| Crystal | Space group | Case | Method | Remark | ²⁷Al nuclear quadrupole coupling constant (NQCC) [MHz] | Atomic spin population (Voronoi partitioning) [electrons] |
|---|---|---|---|---|---|---|
| wurtzite aluminium nitride | P63mc, no. 186 | Ge incorporated on the Al sublattice, charge 0, spin 1/2, about Cs symmetry, nucleus: Al with 4 N at 1.89 to 1.91 Å, 2.94 Å from the atom with the most spin, mean of 2 alike | DD-PBE0 on HSE06 geometries | this charge is never the stable one | -1.86 | 0.027 |
| alpha-Al2O3 | R-3c | Si on Al's site next to a vacancy of Al, charge -1, spin 1/2, about C1 symmetry, nucleus: Al with 6 O at 1.91 to 1.93 Å, part of the defect, 3.75 Å from the atom with the most spin | DD-PBE0 on HSE06 geometries | - | 3.70 | 0.000 |